According to r²SCAN, a Cd dopant on an Al site (Cd$_\text{Al}$) in Mg$_2$AgAlTe$_4$ [I$\bar{4}$2m, #121] (1/5 substitution) has an energy of substitution of 1.27 eV.

According to r²SCAN, Lu substituting for Sc in AlB2-type ScB2 [P6/mmm] (1 in 18) has an energy of substitution of 0.53 eV.